Calculated properties

DD-r2SCAN gives Ag substituting for Hf (Ag(Hf)) in monoclinic HfO2 (net spin 1 μB at charge 0 and 0 μB at charge -1) (remark: one charge is never the lowest (negative U); such values missed their lab check) a vertical emission energy for radiative capture of an electron by the defect in charge state 0 of 3.49 eV and a vertical photoionisation energy for electron release from charge state -1 of 6.30 eV.